Computed values

| Compound | Case | Theory | Result |
|---|---|---|---|
| beta-silicon nitride | chromium substituting for silicon, N↑ − N↓ equivalent to 3 μB at q = -1 and 4 μB at q = -2 | HISS | configuration-coordinate difference ΔQ between the q = -1 and q = -2 equilibrium geometries 1.20 amu^½ Å; largest atom displacement on changing charge state, -1/-2 0.13 angstrom |
| low quartz (silica) | defect pair of hydrogen in an interstitial position and carbon substituting for oxygen, N↑ − N↓ equivalent to 1 μB at q = 0 and 0 μB at q = -1 | r²SCAN | configuration-coordinate difference ΔQ between the q = 0 and q = -1 equilibrium geometries 1.66 amu^½ Å; largest atom displacement on changing charge state, 0/-1 0.14 angstrom |